Calculated properties

Calculations on triclinic Cs2 Np3 O14 Se2 (P-1, triclinic) with r2SCAN shifted to the HSE06 gap yield a direct absorption onset at α = 1 μm⁻¹ of 3.75 eV, a computed absorption threshold measured from the band-gap energy of 0.33 eV, a direct absorption onset at α = 10 μm⁻¹ of 4.57 eV, an absorption coefficient at 589 nm from direct transitions of 0.00 per μm and an ideal solar cell efficiency for a 0.5 μm thick absorber with direct absorption only of 0.8 %.

Calculations on cubic Cu3 O12 Rh4 Y1 (Im-3, cubic) with r2SCAN yield an average volume per atom of 10.2 Å³ per atom.

With HSE06, we obtain for Tl4CdV5O15Cl (P4) a computed direct band gap of 2.91 eV, a computed band gap with SOC of 2.89 eV and a computed direct gap E_g,dir with spin-orbit coupling included of 2.89 eV.

With r2SCAN, we obtain for Sc4BiPSe2 (P2/m) a 11 component of the elastic stiffness tensor in Voigt notation of 143 GPa, a 12 component of the elastic stiffness tensor in Voigt notation of 42.2 GPa, a 13 component of the elastic stiffness tensor in Voigt notation of 52.3 GPa, a 22 component of the elastic stiffness tensor in Voigt notation of 148 GPa, a 23 component of the elastic stiffness tensor in Voigt notation of 55.9 GPa and a 33 component of the elastic stiffness tensor in Voigt notation of 139 GPa.

With r2SCAN+rVV10 shifted to the HSE06 gap, we obtain for monoclinic Bi1 Cs2 La1 Se4 (P2/m, monoclinic) a n_∞ of 2.56, an optical permittivity ε_opt of 6.57, a n at 589 nm of 2.85, a double refraction at long wavelengths of 0.189, a birefringence value (Δn) at λ = 589 nm of 0.317 and a direct absorption onset at α = 1 μm⁻¹ of 2.71 eV.

With r2SCAN, we obtain for orthorhombic C2 Ni1 Sm1 (Amm2, orthorhombic) an average volume per atom of 12.8 Å³ per atom.

With HSE06, we obtain for rhombohedral Sc3 Se8 Tl3 U1 (R-3m, rhombohedral) a computed direct band gap of 1.62 eV.

Calculations on rhombohedral C1 Hf2 Te1 (R3m, rhombohedral) with r2SCAN yield an imaginary part of the interband dielectric function at 0.5 eV of 6.6, an imaginary part of the interband dielectric function at 0.75 eV of 30, an imaginary part of the interband dielectric function at 1 eV of 27, an imaginary part of the interband dielectric function at 1.25 eV of 26, an imaginary part of the interband dielectric function at 1.5 eV of 20 and an imaginary part of the interband dielectric function at 2 eV of 14.